First-principles data

Within PBEsol, the Bi(S) defect in hexagonal Y2SSe2 [P-6m2] (ε_biaxial = -1%, strain plane (0001) in the ordered-cell basis, doping level 1/7) (remark: doubtful) is found to have a total magnetization of the cell of 0.332 Bohr magnetons and a largest atomic spin magnetic moment of 0.100 Bohr magnetons.